First-principles data

Crystal; Symmetry; Functional; Density [g cm⁻³]; Mean NN distance [angstrom]; Lattice constant a [angstrom]; c [angstrom]; Mean bond length between the Ca site and its 12 nearest neighbours [angstrom]
TaScCa2O6; No. 123; r²SCAN; 5.162; 2.107; 4.000; 8.085; 2.854